With HSE06, we obtain for Sr₅Al₂As₆ (space group #55) a calculated smallest direct band-gap energy E_g,dir of 0.83 eV and a calculated E_g (with SOC) of 0.82 eV.
With r2SCAN, we obtain for Sr₅In₂ (space group #72) a spectral reflectance R(λ) at 450 nm of 54 %, a spectral reflectance R(λ) at 550 nm of 57 %, a spectral reflectance R(λ) at 633 nm of 58 % and a spectral reflectance R(λ) at 650 nm of 58 %.